Computed values

When the Ta-Al pair (Ta_Zr–Al_Zr) in monoclinic ZrO2 (charge +1, spin 1/2, about C1 symmetry, nucleus: O with 1 Al at 2.07 Å and 2 Zr at 2.31 to 2.36 Å, with the most spin) is calculated with r²SCAN on HSE06 geometries (remark: a lower, rearranged state exists), the ¹⁷O NQCC is -13.1 MHz and the net unpaired spin inside the atomic Voronoi polyhedron is 0.804 electrons. We ran LAK on r²SCAN geometries on an In atom (bonded to 5 O; 3.62 Å from the defect) at an O vacancy (charge 0; the missing O was bonded to 1 In, 1 Ga and 1 Zn; nearest metals Zn at 1.5 Å, Ga at 1.7 Å, In at 2.5 Å, In at 3.1 Å and Ga at 3.4 Å) in amorphous In-Ga-Zn oxide (In:Ga:Zn = 3:2:1) (remark: such values missed their lab check, which had only other elements; a learned potential made the glass) and found that its ¹¹⁵In quadrupolar coupling constant C_Q is 194 MHz. We ran r²SCAN on r²SCAN+rVV10 geometries on P-substituted 2H-MoSe2 (P63/mmc, 1% of Se replaced, N_P = 3.2×10²⁰ cm⁻³) (ordered uncharged dopants in a bulk layered crystal, r2SCAN+rVV10-optimized lattice of the undoped material, spin-orbit effects ignored) (remark: the same calculation in HSE06 missed its lab check) and found that its m*_opt along c (rigid-band model of the undoped host at the same hole density) is 1.24 mₑ and its optical (conductivity) effective mass of holes normal to the c axis (undoped host, RBA, same carrier density) is 0.864 mₑ. We ran DFT (r2SCAN) on Zn on Al's site next to a vacancy of O in alpha-Al2O3 [R-3c] (in its lowest form at each charge) (remark: not checked against measurements) and found that its V_rel (q = 0) is 3.1 Å3. We ran hybrid DFT (HSE06) on O interstitial in amorphous Ga-Zn-O (Ga:Zn = 1:1) (mean over 3 sites with 1 Ga + 2 Zn around the defect's anion, Fermi level at the conduction band minimum, against ½O2) (remark: a learned potential made the glass; not checked against measurements, and a related check on crystals missed) and found that its formation energy in charge state -2 is -1.77 eV. When perovskite BaTiO3 with 1 Zn for Ti and 2 La for Ba in 8 formula units (lowest arrangement found, stress-free, space group Cm, pseudocubic axes a ≤ b ≤ c, single domain at 0 K and fixed strain) is calculated with DFT (LDA) (remark: the same calculation in r2SCAN+rVV10 missed its lab check; the cell is polar, so this may be a frozen ferroelectric's response), the a-axis large-signal dielectric constant κ for a ±1 MV/cm field swing is 171, the P(1 MV/cm) − P(0) along a in the stiffer sense is 13.40 μC/cm2, the energy-storage density W at E = 1 MV/cm (E ∥ a, stiffer sense) is 4.99 J/cm³, the field-induced polarization along a at 1 MV/cm (softer sense) is 16.78 μC/cm2 and the energy storage density (ESD) at 1 MV/cm in the softer of the ±a directions is 5.36 J/cm³. When a Zn atom (bonded to 4 O; 3.94 Å from the defect) at an O vacancy holding one H (charge -1; as H on metal; the missing O was bonded to 1 In, 1 Ga and 1 Zn; nearest metals Zn at 1.7 Å, Ga at 1.7 Å, In at 2.3 Å, In at 2.8 Å and Zn at 3.2 Å) in amorphous In-Ga-Zn oxide (In:Ga:Zn = 2:1:3) is calculated with LAK on r²SCAN geometries (remark: such values missed their lab check; a learned potential made the glass; it may ionize in a larger cell; metals trap two of the electrons, and in HSE06 such forms are almost never as stable as charge +1; the sign means little, as η is near 1), the ⁶⁷Zn C_Q is 12.2 MHz. When ZrCp(NMe2)3 adsorbed on bare In0.5Ga0.5As(110) (coverage 0.51 per nm², intact) is calculated with RPBE-D3//r²SCAN+rVV10 (remark: the same calculation in r2SCAN+rVV10 missed its lab check; the alloy is an ordered stand-in), the adsorption energy E_ads (negative = exothermic) is -1.21 eV. We ran DFT (r2SCAN) on an O atom (bonded to 3 Ga; 2.67 Å from the defect) (the higher in coupling of 2 such) at an O vacancy holding two H (charge +2; as one H on metal and a hydroxyl; the missing O was bonded to 3 Ga; nearest metals Ga at 1.8 Å, Ga at 1.8 Å, Ga at 2.5 Å, Ga at 3.3 Å and Ga at 3.4 Å) in amorphous ternary oxide containing gallium and zinc in a mole ratio of 5 to 1 (remark: such values missed their lab check; a learned potential made the glass) and found that its ¹⁷O quadrupolar coupling constant C_Q is 5.66 MHz and its quadrupole asymmetry parameter η is 0.16. When the aqueous cleavage of the Ge-Si bond of Ge(OH)3-SiH3 (a cluster model of SiGe) by water (helped by H3PO4) (3 further explicit waters, etchant at 1 mol/L, direct path with no adduct) is calculated with r²SCAN-D4/SMD//B3LYP-D4 (remark: this method missed its lab check; ωB97M-V's barriers for Ge and SiGe are far above those from measured etch rates), the Δ‡G at 25 °C (greatest increase from the reactants or any preceding local minimum) is 170.1 kJ/mol and the decadic logarithm of the Eyring–Polanyi rate per bond in s⁻¹ at 25 °C with etchant at 1 mol dm⁻³ is -17.0. When the addition reaction W((CH3)3CN)2(N(CH3)2)2 + H2O → W((CH3)3CNH)((CH3)3CN)(N(CH3)2)2(OH) in the gas phase is calculated with ωB97X-D3(BJ), the Hirshfeld charge on W in the product is 0.69 e. When the aqueous equilibrium [Cu(NO3)2(H2O)4] + NO3⁻ ⇌ [Cu(NO3)3(H2O)2]⁻ + 2 H2O (ligand, in any protonation state: nitrate) is calculated with LC-ωPBE-D3(BJ)/SMD//B3LYP-D4 with no outer waters (remark: the same calculation in ωB97M-V/SMD missed its lab check; the method's mean absolute error on like measurements is 10.4 log units), the lg K for complex formation at 25 °C is 2.6.